* hexagonal lanthanum(III) oxide (P3̄m1), La-site Co (CoLa), net spin 5 μB at charge +1 and 4 μB at charge 0: r2SCAN (remark: this method missed its lab check) transition level above valence band (+1/0) 0.90 eV, transition level below conduction band (+1/0) 3.32 eV
* monoclinic HfO₂(010) with molybdenum(110) top and bottom electrodes, Mo atom (bonded to 2 O at 2.16 to 2.27 Å and 9 Mo at 2.66 to 3.24 Å; bonded to the added O; in the electrode's outer plane) at interstitial O (1.5 Å outside the electrode's outer plane) in a stack: r²SCAN ΔSCF (remark: atoms' shifts narrowly missed their lab check; one small model of the interface) core-level Mo 3d5/2 binding energy (from the Fermi level, calibrated to one measured line) 228.34 eV, core-level Mo 3d binding-energy shift (relative to the mean line inside the electrode without the defect) 0.21 eV
* free-standing HfO₂ slab (parent phase: polar orthorhombic Pca21, orientation: (011), cation layers: 8), polar axis c, with 1 × (O replaced by NH) on each face per 37 Å² cell: PBEsol on r²SCAN+rVV10 geometries (remark: not checked against measurements; includes the effect of the field from its faces' net charge; the bare film is only metastable; it may have no barrier to the lower form; only metastable) energy change from the bare film (per O replaced by NH, taking up NH3 and giving off H2O, negative if favorable) 0.931 eV
* amorphous Si₃N₄ slab bearing 4.3 NH₂ and 4.3 NH per square nanometer of surface, etch step (*N)2(*NH)Si(NH2) + HF(g) → (*N)(*NH)SiF(NH2) + *NH (HF breaking the Si-N back bond (to *N)), at the Si that starts bonded to N at 1.71, N at 1.71, N at 1.81 and N at 1.85 Å, whose 1.85 Å bond breaks, 1.16 nm² cell: r²SCAN+rVV10 (remark: its edge-sharing tetrahedra may be unusually reactive; one patch of a glass that a learned potential made; one site of one small amorphous model; the surface is metastable, as it has a lower form) zero-point correction to the reaction energy (from the separated reactants to the product) 0.14 eV